Computed values

| Compound | Functional | Remark | Bond dissociation enthalpy at 298 K [kJ/mol] |
|---|---|---|---|
| gas-phase reaction GaH2(vinyl) → GaH2 + vinyl | r2SCAN-D4//PBE0-D3(BJ) | not checked against measurements | 329.5 |